Simulation summary

A surface O atom (bonded to 2 Si, and to Hf of the adsorbate; level with the adsorbate-free surface's top heavy atom; one of 2 alike) beside the adsorbed product of the step HfCl4 → HfCl3* + Cl* on bare alpha-quartz SiO₂ (0001) with a siloxane (Si–O–Si) bridged termination (surface coverage 0.70 nm⁻²) was studied in r2SCAN+rVV10 (remark: the product may have lower forms), where its bond length d(O-Si) equals 1.63 Å and its bond length between surface O and adsorbate Hf equals 2.64 Å.